Q: What does r2SCAN+rVV10 give for Pnma Ni2Si(001) on Fm-3m Rh(100), fit 2?
A: The work of separation per unit area is 4.67 J/m2, the shortest nearest-neighbor distance across the interface is 2.19 angstrom and the work function difference (film minus the substrate) is -0.287 eV.

Task: estimate the r2SCAN+rVV10 result for rhombohedral Al₂O₃(01-12) covered by SrWO₄(101).
Answer: work of separation per unit area 0.939 J/m2, shortest nearest-neighbor distance across the interface 1.88 angstrom and dipole-induced potential shift at the interface -1.99 eV

Q: What does r2SCAN+rVV10 give for LiO(11-20) covered by LiTaO₃(11-20)?
A: The work of separation per unit area is 1.93 J/m2, the shortest nearest-neighbor distance across the interface is 1.87 angstrom and the dipole-induced potential shift at the interface is 1.53 eV.

Q: What does r2SCAN+rVV10 give for Pd₂Si(0001) covered by Sn(100)?
A: The work of separation per unit area is 1.98 J/m2, the shortest nearest-neighbor distance across the interface is 2.72 angstrom and the work function difference (film minus the substrate) is -0.553 eV.